Relaxed structures from a DFT study of Au on Al's site in InAl3As4 (P-43m)

They can include metastable forms and reference structures, such as a clean host or a free molecule. Learned potentials proposed many of the starting structures, and made any amorphous part.

A periodic cell (Al17As24AuIn6), relaxed in r2SCAN:
48
Lattice="-5.7807 -5.7807 5.7807 -5.7807 5.7807 5.7807 -5.7807 0 -11.5614" pbc="T T T"
As -7.274 -1.447 -10.029
As -10.005 -1.485 -7.297
As -7.399 1.62 -7.192
Al -8.554 -2.877 -5.872
In -11.561 -5.697 -5.751
In -5.781 0.084 -5.817
Al -8.788 2.91 -5.69
As -9.945 -4.164 -4.369
As -7.235 -1.495 -4.311
As -10.112 1.437 -4.231
Au -11.564 -2.892 -2.893
Al -8.674 -0.074 -2.895
Al -2.892 -0.022 -2.888
Al -11.562 2.9 -2.892
Al -5.832 2.885 -2.913
As -13.013 1.439 -1.552
As -7.245 -4.261 -1.474
As -4.264 -1.519 -1.49
As -7.322 1.484 -1.522
As -10.068 4.331 -1.533
As -9.945 -1.616 -1.412
In -11.54 -0.088 -0.026
In -5.8 -0.009 -0.015
Al -8.694 2.905 -0.033
Al -8.582 -2.923 0.104
As -10.055 -4.279 1.534
As -13.117 -1.48 1.516
As -10.056 1.487 1.473
As -4.32 1.521 1.481
As -7.301 4.264 1.492
As -7.238 -1.495 1.559
Al -5.737 -2.893 2.913
Al -8.674 0.008 2.891
Al -14.445 0.087 2.897
Al -2.897 0.087 2.885
Al -11.537 2.887 2.882
Al -5.813 2.886 2.903
As -10.107 -1.5 4.221
As -7.292 -4.275 4.251
As -7.292 1.485 4.312
As -4.328 4.283 4.307
Al -8.766 -2.922 5.682
In -5.8 -0.091 5.801
In -11.542 -0.01 5.795
Al -8.651 2.906 5.817
As -7.402 -1.611 7.193
As -10.026 1.487 7.304
Al -8.674 -0.071 8.672

A periodic cell (Al17As24AuIn6, atomic moments summing to 1.1 μB), relaxed in r2SCAN:
48
Lattice="-5.7807 -5.7807 5.7807 -5.7807 5.7807 5.7807 -5.7807 0 -11.5614" pbc="T T T"
As -7.301 -1.486 -10.036
As -10.073 -1.529 -7.259
As -7.415 1.502 -7.263
Al -8.609 -2.883 -5.799
In -5.765 0.05 -5.841
Al -8.734 2.897 -5.76
In -11.575 -5.73 -5.725
In -11.579 -0.052 -5.733
As -9.928 -4.281 -4.294
As -7.242 -1.478 -4.305
As -10.083 1.491 -4.259
Au -11.565 -2.941 -2.898
Al -8.626 0.019 -2.918
Al -2.891 -0.002 -2.888
Al -11.564 2.898 -2.891
As -7.245 -4.283 -1.506
As -9.945 -1.506 -1.517
As -4.273 -1.509 -1.508
As -13.044 1.494 -1.521
As -7.276 1.524 -1.515
As -10.042 4.289 -1.527
In -11.545 -0.051 -0.053
Al -8.619 -2.907 0.004
In -5.797 -0.006 -0.013
Al -8.674 2.899 -0.01
As -10.039 -4.275 1.488
As -13.05 -1.527 1.479
As -7.282 -1.496 1.518
As -10.055 1.487 1.476
As -4.319 1.499 1.509
As -7.29 4.277 1.508
Al -11.546 -2.896 2.869
Al -5.802 -2.893 2.911
Al -14.39 -0.014 2.887
Al -8.674 0.007 2.892
Al -2.952 -0.012 2.896
Al -11.545 2.89 2.87
Al -5.804 2.89 2.912
As -7.306 -4.272 4.296
As -10.064 -1.502 4.261
As -7.292 1.488 4.307
As -4.321 4.298 4.303
Al -8.725 -2.904 5.78
In -11.545 -0.007 5.791
Al -8.672 2.899 5.794
As -7.402 -1.499 7.298
As -10.073 1.527 7.299
Al -8.721 0.022 8.698

A periodic cell (Al17As24AuIn6, charge +2), relaxed in r2SCAN:
48
Lattice="-5.7807 -5.7807 5.7807 -5.7807 5.7807 5.7807 -5.7807 0 -11.5614" pbc="T T T"
As -7.317 -1.476 -10.021
As -10.078 -1.518 -7.258
As -7.472 1.558 -7.278
In -5.721 0.098 -5.881
Al -8.57 -2.838 -5.835
In -11.633 -5.683 -5.687
In -11.586 -0.082 -5.715
Al -8.785 2.946 -5.721
As -9.891 -4.223 -4.275
As -7.219 -1.445 -4.344
As -10.112 1.484 -4.263
Al -8.606 0.039 -2.974
Au -11.574 -2.957 -2.895
Al -2.897 -0.015 -2.888
Al -11.571 2.914 -2.891
Al -5.775 2.878 -2.902
As -9.917 -1.543 -1.555
As -7.205 -4.28 -1.509
As -4.272 -1.519 -1.513
As -13.029 1.488 -1.515
As -7.295 1.513 -1.524
As -10.039 4.3 -1.542
In -11.551 -0.08 -0.07
Al -8.584 -2.957 0.011
In -5.809 -0.02 -0.03
Al -8.673 2.9 -0.019
As -10.038 -4.26 1.494
As -13.056 -1.514 1.481
As -7.289 -1.504 1.504
As -10.039 1.466 1.459
As -4.372 1.499 1.514
As -7.301 4.267 1.516
Al -11.529 2.894 2.843
Al -5.807 -2.898 2.903
Al -14.357 -0.006 2.925
Al -8.681 -0.024 2.891
Al -2.996 -0.005 2.857
Al -5.836 2.891 2.941
As -7.321 -4.255 4.292
As -10.071 -1.511 4.274
As -7.321 1.462 4.329
As -4.359 4.33 4.342
Al -8.776 -2.954 5.775
In -11.543 -0.022 5.808
Al -8.684 2.898 5.805
As -7.445 -1.537 7.34
As -10.067 1.517 7.31
Al -8.754 0.041 8.756

A periodic cell (Al17As24AuIn6, charge +2, atomic moments summing to 1.1 μB), relaxed in r2SCAN:
48
Lattice="-5.7807 -5.7807 5.7807 -5.7807 5.7807 5.7807 -5.7807 0 -11.5614" pbc="T T T"
As -7.292 -1.476 -10.03
As -10.045 -1.5 -7.279
As -7.41 1.57 -7.24
Al -8.576 -2.844 -5.848
In -11.57 -0.062 -5.755
In -5.73 0.071 -5.832
Al -8.767 2.939 -5.713
As -9.943 -4.209 -4.316
As -7.234 -1.474 -4.32
As -10.098 1.465 -4.251
Au -11.565 -2.89 -2.888
Al -8.63 -0.009 -2.935
Al -2.891 -0.022 -2.891
Al -11.564 2.902 -2.889
Al -5.798 2.884 -2.905
As -7.229 -4.263 -1.494
As -9.932 -1.575 -1.472
As -4.261 -1.522 -1.504
As -13.033 1.468 -1.53
As -7.297 1.503 -1.516
As -10.051 4.303 -1.532
In -11.553 -0.056 -0.03
In -5.797 -0.029 -0.032
Al -8.675 2.898 -0.02
Al -8.578 -2.947 0.074
As -10.046 -4.27 1.522
As -13.079 -1.495 1.499
As -7.259 -1.494 1.534
As -10.036 1.478 1.469
As -4.334 1.518 1.498
As -7.298 4.263 1.505
Al -5.767 -2.895 2.903
Al -14.405 0.026 2.927
Al -8.672 -0.007 2.891
Al -2.937 0.025 2.853
Al -11.53 2.887 2.857
Al -5.821 2.887 2.924
As -10.085 -1.499 4.243
As -7.301 -4.268 4.26
As -7.307 1.475 4.317
As -4.333 4.301 4.32
Al -8.767 -2.946 5.707
In -5.832 -5.71 5.822
In -11.543 -0.027 5.807
Al -8.669 2.894 5.805
As -7.416 -1.574 7.255
As -10.049 1.503 7.3
Al -8.717 -0.012 8.715

A periodic cell (Al17As24AuIn6, charge +4), relaxed in r2SCAN:
48
Lattice="-5.7807 -5.7807 5.7807 -5.7807 5.7807 5.7807 -5.7807 0 -11.5614" pbc="T T T"
As -10.086 -1.521 -7.253
As -7.449 1.544 -7.315
In -5.702 0.086 -5.866
Al -8.589 -2.822 -5.822
In -11.575 -0.062 -5.73
Al -8.767 2.953 -5.735
As -7.232 -1.443 -4.335
As -10.101 1.489 -4.264
As -9.921 -4.223 -4.232
Al -8.591 0.051 -2.97
Au -11.574 -2.883 -2.88
Al -2.894 -0.014 -2.892
Al -11.573 2.905 -2.888
As -9.9 -1.558 -1.551
As -7.221 -4.262 -1.515
As -4.26 -1.518 -1.519
As -13.047 1.491 -1.511
As -7.283 1.538 -1.513
As -10.046 4.282 -1.527
In -11.562 -0.058 -0.054
In -5.81 -0.049 -0.057
Al -8.671 2.893 -0.001
Al -8.57 -2.96 0.054
As -10.043 -4.261 1.506
As -13.053 -1.517 1.473
As -7.276 -1.487 1.52
As -1.529 -1.497 1.525
As -10.032 1.465 1.463
As -4.355 1.52 1.521
As -7.306 4.267 1.521
Al -2.991 -0.048 2.831
Al -11.534 2.891 2.826
Al -11.554 -2.894 2.872
Al -5.804 -2.896 2.906
Al -14.364 -0.044 2.949
Al -8.679 -0.02 2.892
Al -5.838 2.891 2.955
As -7.317 -4.258 4.28
As -10.082 -1.492 4.258
As -7.325 1.459 4.325
As -4.349 4.327 4.337
Al -8.787 -2.956 5.727
In -11.546 -0.042 5.826
Al -8.685 2.884 5.788
In -5.869 -5.694 5.859
As -7.456 -1.556 7.334
As -10.075 1.532 7.299
Al -8.768 0.042 8.753

A periodic cell (Al17As24AuIn6, charge -2), relaxed in r2SCAN:
48
Lattice="-5.7807 -5.7807 5.7807 -5.7807 5.7807 5.7807 -5.7807 0 -11.5614" pbc="T T T"
As -7.276 -1.5 -10.036
Al -8.676 -0.024 -8.603
As -7.327 1.454 -7.25
As -10.04 4.247 -7.296
As -10.062 -1.547 -7.245
Al -8.655 -2.955 -5.753
In -5.825 -0.014 -5.786
Al -8.667 2.824 -5.785
In -11.585 -0.028 -5.748
As -9.989 -4.331 -4.29
As -7.285 -1.527 -4.242
As -10.061 1.485 -4.25
Au -11.563 -2.908 -2.905
Al -5.788 -2.897 -2.865
Al -2.884 0.002 -2.878
Al -11.553 2.87 -2.878
Al -8.663 -0.008 -2.837
As -7.286 -4.292 -1.49
As -9.988 -1.495 -1.47
As -4.274 -1.505 -1.489
As -13.044 1.486 -1.508
As -7.256 1.529 -1.493
As -10.047 4.278 -1.501
Al -8.66 -2.859 0.013
In -17.278 -0.015 0.025
In -11.511 -0.033 -0.022
In -5.78 0.003 0.02
Al -8.671 2.899 0.007
As -10.043 -4.3 1.494
As -13.038 -1.542 1.482
As -7.269 -1.501 1.548
As -10.061 1.52 1.523
As -4.26 1.489 1.516
As -7.273 4.28 1.51
Al -14.426 -0.028 2.848
Al -11.539 -2.898 2.868
Al -5.79 -2.898 2.938
Al -8.662 0.027 2.904
Al -5.761 2.885 2.887
As -7.285 -4.301 4.312
As -10.057 -1.503 4.256
As -7.268 1.525 4.282
Al -8.668 -2.861 5.791
In -11.546 0.004 5.78
Al -8.656 2.902 5.801
As -7.343 -1.477 7.26
As -10.072 1.53 7.299
Al -8.667 -0.005 8.646

A periodic cell (Al17As24AuIn6, charge -1, atomic moments summing to 0.6 μB), relaxed in r2SCAN:
48
Lattice="-5.7807 -5.7807 5.7807 -5.7807 5.7807 5.7807 -5.7807 0 -11.5614" pbc="T T T"
As -7.269 -1.477 -10.027
Al -8.672 0.031 -8.638
As -10.023 -1.517 -7.266
As -10.071 4.262 -7.267
As -7.366 1.53 -7.208
In -11.529 -5.747 -5.751
Al -8.595 -2.922 -5.812
In -5.794 0.035 -5.795
In -11.579 -0.067 -5.749
Al -8.729 2.861 -5.727
As -9.959 -4.254 -4.331
As -7.253 -1.515 -4.276
As -10.085 1.451 -4.232
Au -11.556 -2.91 -2.885
Al -8.663 -0.049 -2.86
Al -2.882 -0.016 -2.878
Al -11.553 2.879 -2.88
Al -5.796 2.88 -2.911
As -7.259 -4.279 -1.474
As -4.264 -1.517 -1.483
As -13.023 1.454 -1.529
As -7.284 1.499 -1.501
As -10.054 4.301 -1.513
As -9.959 -1.558 -1.428
In -11.524 -0.064 -0.016
In -5.786 -0.01 0.011
Al -8.678 2.898 -0.01
Al -8.613 -2.894 0.067
As -10.041 -4.29 1.523
As -13.08 -1.513 1.504
As -10.053 1.501 1.501
As -4.285 1.503 1.5
As -7.28 4.268 1.505
As -7.249 -1.504 1.564
Al -5.754 -2.897 2.932
Al -14.432 0.031 2.88
Al -8.664 0.015 2.903
Al -11.548 2.882 2.902
Al -5.781 2.882 2.902
As -10.078 -1.51 4.237
As -7.285 -4.289 4.282
As -7.274 1.501 4.304
Al -8.713 -2.893 5.738
In -11.535 -0.01 5.791
Al -8.648 2.899 5.815
As -7.369 -1.552 7.229
As -10.044 1.503 7.307
Al -8.665 -0.046 8.661

A periodic cell (Al17As24AuIn6, charge +1, atomic moments summing to 0.6 μB), relaxed in r2SCAN:
48
Lattice="-5.7807 -5.7807 5.7807 -5.7807 5.7807 5.7807 -5.7807 0 -11.5614" pbc="T T T"
As -7.291 -1.461 -10.026
As -10.042 -1.504 -7.281
As -7.445 1.586 -7.228
Al -8.556 -2.855 -5.86
In -5.748 0.09 -5.847
In -11.594 -5.69 -5.723
In -11.572 -0.082 -5.739
Al -8.786 2.932 -5.701
As -9.903 -4.198 -4.333
As -7.226 -1.471 -4.327
As -10.106 1.464 -4.244
Au -11.565 -2.97 -2.895
Al -8.635 -0.016 -2.934
Al -2.891 -0.017 -2.889
Al -11.563 2.909 -2.892
Al -5.798 2.879 -2.905
Al -14.492 -0.015 -2.846
As -7.222 -4.27 -1.493
As -9.939 -1.574 -1.489
As -4.264 -1.519 -1.501
As -13.019 1.466 -1.539
As -7.305 1.499 -1.52
As -10.05 4.317 -1.537
Al -8.585 -2.939 0.049
In -11.55 -0.078 -0.047
In -5.801 -0.015 -0.023
Al -8.683 2.902 -0.024
As -10.043 -4.268 1.512
As -13.08 -1.499 1.502
As -7.264 -1.5 1.527
As -10.047 1.474 1.465
As -4.342 1.51 1.497
As -7.297 4.266 1.503
Al -5.77 -2.897 2.903
Al -14.395 0.038 2.911
Al -8.675 -0.008 2.891
Al -2.946 0.038 2.87
Al -11.529 2.891 2.863
Al -5.822 2.887 2.92
As -7.303 -4.264 4.27
As -10.082 -1.507 4.252
As -7.301 1.471 4.321
As -4.341 4.305 4.324
Al -8.761 -2.939 5.735
In -11.539 -0.015 5.802
Al -8.663 2.902 5.809
As -7.41 -1.57 7.271
As -10.041 1.501 7.306

A periodic cell (Al17As24AuIn6, charge +1, atomic moments summing to 1.7 μB), relaxed in r2SCAN:
48
Lattice="-5.7807 -5.7807 5.7807 -5.7807 5.7807 5.7807 -5.7807 0 -11.5614" pbc="T T T"
As -7.368 1.472 -7.253
Al -8.638 -2.864 -5.796
In -11.565 -0.01 -5.772
In -5.743 0.012 -5.804
Al -8.707 2.913 -5.764
As -9.984 -4.304 -4.302
As -7.263 -1.49 -4.29
As -10.073 1.5 -4.272
Au -11.565 -2.894 -2.886
Al -8.634 0.028 -2.925
Al -2.891 -0.008 -2.89
Al -11.564 2.896 -2.891
As -7.256 -4.279 -1.505
As -9.971 -1.484 -1.487
As -4.274 -1.509 -1.51
As -13.056 1.504 -1.506
As -7.276 1.518 -1.508
As -10.044 4.271 -1.516
Al -8.629 -2.921 0.02
In -11.558 -0.008 -0.014
In -5.79 -0.016 -0.016
In -0.037 0.012 0.016
Al -8.664 2.893 -0.002
As -10.046 -4.276 1.503
As -13.051 -1.515 1.491
As -7.284 -1.496 1.514
As -1.519 -1.504 1.515
As -10.045 1.5 1.492
As -4.31 1.504 1.507
As -7.288 4.276 1.509
Al -11.549 -2.894 2.882
Al -5.796 -2.896 2.898
Al -14.412 -0.02 2.912
Al -8.672 0.004 2.89
Al -2.934 -0.019 2.869
Al -11.55 2.887 2.876
Al -5.801 2.89 2.905
As -7.3 -4.274 4.28
As -10.059 -1.499 4.264
As -4.295 -1.518 4.29
As -7.3 1.499 4.291
As -4.299 4.287 4.289
Al -8.715 -2.918 5.763
In -11.553 -0.016 5.791
Al -8.681 2.892 5.786
As -7.371 -1.481 7.268
As -10.07 1.515 7.289
Al -8.71 0.026 8.705

A periodic cell (Al17As24AuIn6, charge +3, atomic moments summing to 0.6 μB), relaxed in r2SCAN:
48
Lattice="-5.7807 -5.7807 5.7807 -5.7807 5.7807 5.7807 -5.7807 0 -11.5614" pbc="T T T"
As -10.082 -1.518 -7.257
As -7.46 1.551 -7.296
In -5.713 0.091 -5.873
Al -8.581 -2.829 -5.83
In -11.642 -5.69 -5.696
In -11.581 -0.071 -5.725
Al -8.774 2.951 -5.728
As -9.907 -4.225 -4.254
As -7.227 -1.446 -4.338
As -10.106 1.487 -4.265
Al -8.6 0.044 -2.972
Au -11.573 -2.92 -2.889
Al -2.897 -0.016 -2.89
Al -11.571 2.91 -2.889
Al -5.774 2.881 -2.906
As -9.911 -1.55 -1.552
As -7.211 -4.271 -1.511
As -4.266 -1.52 -1.515
As -13.039 1.491 -1.513
As -7.289 1.524 -1.519
As -10.043 4.292 -1.533
In -11.556 -0.067 -0.061
Al -8.577 -2.96 0.032
In -5.809 -0.035 -0.043
Al -8.672 2.897 -0.011
As -10.041 -4.262 1.5
As -13.055 -1.514 1.478
As -7.283 -1.496 1.512
As -1.532 -1.487 1.534
As -10.034 1.466 1.462
As -4.365 1.51 1.516
As -7.303 4.266 1.518
Al -2.994 -0.025 2.843
Al -11.531 2.892 2.836
Al -5.806 -2.897 2.904
Al -14.36 -0.025 2.939
Al -8.68 -0.023 2.892
Al -5.837 2.892 2.948
As -7.319 -4.257 4.285
As -10.077 -1.503 4.266
As -7.323 1.462 4.326
As -4.353 4.329 4.34
Al -8.78 -2.955 5.751
In -11.544 -0.032 5.817
Al -8.684 2.891 5.798
As -7.449 -1.545 7.336
As -10.072 1.524 7.306
Al -8.76 0.042 8.754

A periodic cell (Al17As24AuIn6, charge +2), relaxed in r2SCAN with forces of up to 0.16 eV/Å left:
48
Lattice="-5.7807 -5.7807 5.7807 -5.7807 5.7807 5.7807 -5.7807 0 -11.5614" pbc="T T T"
As -7.305 -1.479 -10.02
As -7.475 1.554 -7.272
Al -8.562 -2.852 -5.864
In -5.722 0.082 -5.867
In -11.627 -5.697 -5.704
In -11.578 -0.087 -5.72
Al -8.775 2.936 -5.711
As -9.869 -4.23 -4.305
As -7.227 -1.468 -4.35
As -10.107 1.479 -4.266
Al -8.621 0.009 -2.98
Au -11.559 -3.038 -2.916
Al -2.889 -0.032 -2.888
Al -11.562 2.906 -2.895
Al -5.781 2.855 -2.895
Al -14.518 0.016 -2.814
As -7.209 -4.285 -1.51
As -9.94 -1.557 -1.545
As -4.271 -1.53 -1.513
As -13.018 1.476 -1.53
As -7.304 1.483 -1.523
As -10.037 4.297 -1.541
In -11.558 -0.088 -0.063
Al -8.595 -2.976 0.014
In -5.802 -0.032 -0.023
Al -8.672 2.885 -0.023
As -10.037 -4.279 1.507
As -13.053 -1.527 1.494
As -7.296 -1.51 1.498
As -10.041 1.456 1.456
As -4.365 1.495 1.51
As -7.295 4.251 1.513
Al -11.529 2.883 2.841
Al -5.806 -2.909 2.888
Al -14.354 -0.013 2.922
Al -8.684 -0.032 2.892
Al -2.996 -0.012 2.861
Al -5.83 2.877 2.94
As -7.316 -4.265 4.282
As -10.075 -1.522 4.274
As -4.303 -1.532 4.296
As -7.323 1.456 4.332
As -4.345 4.31 4.339
Al -8.767 -2.961 5.769
In -11.546 -0.029 5.806
Al -8.683 2.894 5.813
As -7.419 -1.556 7.333
As -10.06 1.499 7.309

A periodic cell (Al35As48AuIn12), relaxed in r2SCAN:
96
Lattice="5.7807 11.5614 5.7807 5.7807 5.7807 -11.5614 -5.7807 11.5614 -5.7807" pbc="T T T"
Al 0.014 14.485 -14.451
As 4.266 13.065 -13.06
As 1.508 15.884 -13.069
As 4.276 24.613 -13.064
In 0.006 11.573 -11.569
Al -2.88 14.465 -11.564
Al 2.888 14.462 -11.571
In -0.011 17.424 -11.595
In 5.762 11.506 -11.549
Al 2.978 20.198 -11.479
As 4.195 9.966 -10.139
As 1.536 13.056 -10.062
As 4.298 15.815 -10.057
As -1.49 15.86 -10.076
As 7.296 13.002 -10.043
As 1.531 18.829 -10.028
As 4.327 21.629 -10.019
Al 2.901 5.829 -8.672
Au 5.798 8.671 -8.675
Al 2.895 11.494 -8.692
Al 5.791 14.402 -8.675
Al 0.033 14.462 -8.709
Al 2.908 17.304 -8.662
Al 0.018 20.225 -8.661
Al 5.793 20.21 -8.669
Al 2.912 23.119 -8.657
As -1.466 13.064 -7.355
As 1.489 10.053 -7.274
As 4.288 13.007 -7.304
As 1.53 15.806 -7.277
As 7.286 15.812 -7.291
As 4.274 18.834 -7.293
As 1.519 21.616 -7.28
As 7.258 21.628 -7.321
As 4.285 24.655 -7.293
As 4.18 7.379 -7.217
As 7.4 9.957 -7.196
Al -2.807 14.471 -5.862
Al 8.612 20.211 -5.853
In 0.003 5.789 -5.78
Al -2.88 8.682 -5.778
In 5.813 11.497 -5.805
In -0.001 11.582 -5.787
Al 2.912 14.4 -5.784
Al 8.688 14.456 -5.772
In 0.036 17.343 -5.783
In 5.778 17.32 -5.788
Al 2.906 20.225 -5.781
Al 2.825 8.695 -5.705
As -1.5 10.075 -4.279
As 4.29 10.056 -4.258
As 1.525 13.046 -4.258
As -4.156 13.148 -4.349
As 7.306 13.051 -4.275
As -1.462 15.824 -4.293
As 4.285 15.81 -4.283
As 10.076 15.878 -4.277
As 1.532 18.845 -4.264
As 7.275 18.845 -4.294
As 4.291 21.615 -4.287
As 1.474 7.281 -4.228
Al -2.885 5.778 -2.895
Al 2.897 5.778 -2.893
Al -0.017 8.675 -2.868
Al 2.907 11.544 -2.868
Al -2.877 11.607 -2.899
Al 0.026 14.445 -2.885
Al 5.796 14.443 -2.89
Al -2.872 17.267 -2.88
Al 2.904 17.32 -2.89
Al 0.01 20.223 -2.884
Al 5.784 20.226 -2.892
Al 2.899 23.112 -2.908
As 1.512 4.278 -1.518
As 4.29 7.27 -1.511
As 1.521 10.03 -1.487
As -1.474 13.065 -1.493
As 4.283 13.07 -1.499
As 1.517 15.834 -1.493
As 7.301 15.855 -1.512
As 4.271 18.849 -1.512
As 1.506 21.633 -1.494
In 0.025 0.077 0.023
Al 2.896 8.622 0.01
In 0.024 11.544 0.006
In 5.786 11.553 0.003
Al 2.902 14.447 0.011
In 0.022 17.352 0.01
As 4.284 10.028 1.498
As 1.526 13.052 1.513
As 7.297 13.067 1.498
As 4.285 15.839 1.503
As 1.522 18.869 1.516
Al 2.9 11.525 2.884
Al 5.79 14.448 2.882
As 4.269 13.058 4.247

A periodic cell (Al35As48AuIn12, charge +2), relaxed in r2SCAN:
96
Lattice="5.7807 11.5614 5.7807 5.7807 5.7807 -11.5614 -5.7807 11.5614 -5.7807" pbc="T T T"
Al 2.891 11.571 -14.444
Al -0.008 14.478 -14.446
As 1.505 15.856 -13.061
As 4.279 13.048 -13.029
As 4.291 24.648 -13.047
In -0.025 11.598 -11.567
Al 2.894 14.473 -11.556
In 0.007 17.413 -11.598
In 5.758 5.865 -11.514
In 5.799 11.542 -11.515
Al 2.979 20.205 -11.508
As 4.151 10.026 -10.069
As 1.481 13.104 -10.064
As 4.289 15.843 -10.055
As -1.525 15.877 -10.083
As 7.301 13.056 -10.025
As 1.517 18.854 -10.047
As 4.308 21.647 -10.033
As 7.294 24.658 -10.032
Au 5.778 8.739 -8.688
Al -2.903 11.595 -8.669
Al 2.829 11.593 -8.671
Al -0.002 14.508 -8.686
Al 5.786 14.459 -8.669
Al 2.9 17.341 -8.67
Al 0.014 20.243 -8.669
Al 5.781 20.239 -8.669
Al 2.883 23.125 -8.671
As 4.19 7.315 -7.291
As 7.413 9.996 -7.251
As 1.466 10.078 -7.289
As -1.502 13.092 -7.299
As 4.274 13.059 -7.309
As 1.513 15.844 -7.282
As 7.282 15.85 -7.283
As 4.258 18.871 -7.297
As 10.042 18.878 -7.284
As 1.497 21.635 -7.281
As 7.246 21.655 -7.305
As 4.255 24.659 -7.3
Al -2.897 8.696 -5.759
Al 2.842 8.738 -5.765
In 5.771 11.522 -5.838
In -0.009 11.604 -5.768
Al -2.838 14.517 -5.794
Al 2.895 14.45 -5.786
Al 8.662 14.464 -5.787
In 5.747 17.348 -5.805
In 0.035 17.385 -5.783
Al 8.584 20.24 -5.825
Al 2.885 20.257 -5.779
As 1.492 7.28 -4.285
As -1.478 10.054 -4.27
As 4.286 10.058 -4.278
As 7.285 13.046 -4.308
As -4.172 13.092 -4.25
As 1.523 13.073 -4.27
As 4.264 15.846 -4.284
As -1.452 15.857 -4.277
As 10.05 15.86 -4.277
As 1.516 18.884 -4.253
As 7.237 18.865 -4.291
As 4.258 21.651 -4.276
Al -0.004 2.909 -2.89
Al 2.897 5.814 -2.891
Al 0.013 8.672 -2.865
Al 2.901 11.567 -2.887
Al 5.759 14.442 -2.923
Al 0.032 14.463 -2.879
Al -2.835 17.347 -2.898
Al 2.884 17.352 -2.885
Al 8.614 17.355 -2.937
Al 0.002 20.267 -2.87
Al 5.744 20.255 -2.895
Al -2.832 11.562 -2.846
As 1.505 4.288 -1.499
As 4.283 7.301 -1.505
As 1.528 10.048 -1.498
As -1.451 13.066 -1.488
As 4.271 13.081 -1.505
As 7.254 15.843 -1.522
As 1.515 15.852 -1.491
As 4.252 18.874 -1.507
As 1.504 21.67 -1.464
Al 2.904 8.668 0.011
In 0.043 11.556 0.019
In 5.777 11.58 0.001
Al 2.894 14.462 0.008
Al 8.655 14.474 -0.018
In 0.021 17.366 0.014
In 5.751 17.358 -0.013
As 4.282 10.065 1.512
As 1.522 13.08 1.524
As 7.278 13.095 1.506
As 4.273 15.85 1.51
Al 2.895 11.563 2.895

A periodic cell (Al35As48AuIn12, charge -2), relaxed in r2SCAN:
96
Lattice="5.7807 11.5614 5.7807 5.7807 5.7807 -11.5614 -5.7807 11.5614 -5.7807" pbc="T T T"
Al 0.003 14.463 -14.452
Al 2.899 23.107 -14.408
As 1.497 15.859 -13.071
As 4.262 18.846 -13.077
Al 2.894 8.703 -11.552
In 0.013 11.57 -11.572
Al 2.876 14.459 -11.579
In -0.057 17.376 -11.597
Al 2.887 20.267 -11.571
In 5.768 23.135 -11.562
In 5.728 11.541 -11.54
As 4.216 10.075 -10.081
As 1.502 13.088 -10.062
As 4.282 15.828 -10.065
As 1.508 18.842 -10.073
As -1.507 15.831 -10.046
As 7.291 18.836 -10.044
As 4.289 21.615 -10.047
Al 0.019 8.663 -8.672
Au 5.778 8.67 -8.689
Al -2.87 11.542 -8.674
Al 2.887 11.545 -8.713
Al 0 14.448 -8.69
Al 5.784 14.431 -8.673
Al 2.883 17.332 -8.687
Al 0 20.222 -8.69
Al 5.782 20.238 -8.674
Al 2.894 23.122 -8.675
Al 8.667 23.119 -8.67
Al 2.884 5.766 -8.622
As 4.202 7.271 -7.281
As 1.517 10.046 -7.282
As 7.345 10.069 -7.27
As 4.273 13.047 -7.297
As -1.481 13.063 -7.319
As 1.508 15.826 -7.291
As 7.285 15.826 -7.281
As 4.274 18.838 -7.303
As 10.052 18.844 -7.275
As 1.503 21.614 -7.29
As 7.275 21.609 -7.301
As 4.268 24.637 -7.287
Al 2.885 2.887 -5.765
In 0.008 5.784 -5.767
Al 2.886 8.615 -5.78
In 5.833 11.537 -5.81
In -5.729 11.587 -5.757
In 0.001 11.551 -5.795
Al -2.881 14.395 -5.777
Al 2.898 14.43 -5.791
Al 8.688 14.46 -5.761
In -0.004 17.33 -5.784
In 5.791 17.347 -5.775
Al 2.898 20.223 -5.792
As -1.478 10.029 -4.284
As 4.282 10.048 -4.3
As -4.205 13.041 -4.294
As 1.51 13.058 -4.273
As 7.287 13.08 -4.26
As -1.506 15.832 -4.282
As 4.278 15.825 -4.283
As 10.066 15.857 -4.271
As 1.516 18.838 -4.285
As 7.3 18.838 -4.271
As 4.292 21.607 -4.295
As 1.501 7.271 -4.233
Al 0.002 2.881 -2.871
Al 2.877 5.746 -2.873
Al -0.006 8.65 -2.886
Al 2.891 11.528 -2.903
Al -2.886 11.551 -2.938
Al -0.008 14.443 -2.894
Al 5.771 14.434 -2.881
Al 2.892 17.324 -2.893
Al 0.026 20.233 -2.894
As 1.498 4.26 -1.473
As -1.522 7.301 -1.52
As 4.27 7.282 -1.514
As 1.499 10.043 -1.501
As 4.25 13.055 -1.514
As 1.497 15.833 -1.498
As 7.254 15.806 -1.491
As 4.278 18.835 -1.518
As -1.491 18.88 -1.515
As 1.517 21.608 -1.521
Al 2.882 8.652 0.007
In -0.007 11.571 -0.01
In 5.779 11.563 -0.005
Al 2.885 14.444 0.008
Al 2.9 20.227 -0.009
As 1.511 7.263 1.511
As 4.283 10.046 1.5
As 7.287 13.051 1.516
As 4.276 15.829 1.508
As 1.509 18.851 1.502
Al 2.905 11.549 2.904
